Computed values

bare Rh(111), Cl atom (in Cl5W; bonded to W, and to Rh of the surface; one of 3 alike) of reacted WCl6 (split into Cl5W (on Rh) and Cl (on Rh)), coverage 1.01 per nm² by r2SCAN+rVV10 (remark: other products may be lower) → internuclear distance of the chlorine-tungsten bond 2.40 Å, bond length between adsorbate Cl and surface Rh 2.37 Å, height relative to the topmost heavy atom of the surface before adsorption 2.5 Å
ethylenediamine-mediated hydrolysis of the Si–O linkage in the SiO2 model compound Si(OH)3-OSi(OH)3 under aqueous conditions, 3 additional explicit waters, etchant concentration 1 mol/L, associative mechanism, alternative to the lowest-energy path located by ωB97M-V/C-PCM//B3LYP-D4 (remark: this method missed its lab check) → Gibbs free energy of activation ΔG‡ at 25 °C for the greatest climb from the reactants or any previously reached minimum 51.1 kJ/mol